tetragonal CsVSb [P4/nmm]
functional: r²SCAN+rVV10
total magnetic moment per atom: 0.00 μB per atom

Ruddlesden-Popper Sr$_{2}$FeO$_{4}$, spins up-up-down-down
functional: DFT-PBEsol
total magnetic moment per atom: 0.00 μB per atom